Computed values

At the GGA-PBEsol level, Rh2Pt in Pnma shows an elastic Debye temperature θD of 419.1 K.
At the r²SCAN level, the Ta10Nb3 (010) surface in P-1 (16.2 Å film) shows a surface energy γ of 2.85 J/m².
According to r²SCAN, a (100) film of CrP (about 9 Å thick, with V for the outermost Cr) (remark: doubtful) has a N(E) within ~0.2 eV of EF of 0.404 states/eV per atom, a spin polarisation near the Fermi level of 12.38 % and a maximum spin magnetic moment on a single atom of 1.765 μ_B.
According to vdW-DF2, the Sc4AsSe3 (100) surface in I4/mmm (5.4 Å film) (remark: doubtful) has a N(E) within ~0.2 eV of EF of 0.633 states/eV per atom.
At the r²SCAN level, Li3CeSb2 in P-3m1 shows a maximum spin magnetic moment on a single atom of 1.043 μ_B.
At the r²SCAN level, Hf2Fe2IrRhAlIn in I2_12_12_1 shows a ΔHf of -0.53 eV per atom.
According to r²SCAN, a neutral O-site vacancy (V_O) (site 2 of 8) in CaLa3Fe4O12 in Pm (40-atom cell) has a N(E) within ~0.4 eV of EF of 0.238 states/eV per atom, a spin polarisation near the Fermi level of -20.56 %, a net spin magnetization integrated over the cell of 37.41 μ_B and a maximum spin magnetic moment on a single atom of 3.952 μ_B.
According to SevenNet-l3i5 (machine-learned potential), neutral Ti on the Te site (Ti_Te) (next to 3 Mn) in TiMnTe4 in P-3m1 (24-atom cell, from the pure elements) (remark: doubtful: it includes the strain energy of another functional's geometry) has a formation enthalpy of 1.03 eV.
According to HSE, a neutral S-site vacancy (V_S) in AuAlS2 in P4_2/m (32-atom cell, from the pure elements) (remark: doubtful: it includes the strain energy of another functional's geometry) has a formation enthalpy of 2.13 eV.
According to GGA-PBEsol, the YZr3C2S2 (11-20) surface in P3m1 (6.9 Å film) has a N(E) within ~0.2 eV of EF of 0.512 states/eV per atom.
At the GGA-PBEsol level, CaAuAl in P-62m shows a volume of 20.8 Å³/atom.
At the r²SCAN level, AlGaTe5 in I-4 shows a ΔHf of -0.35 eV per atom.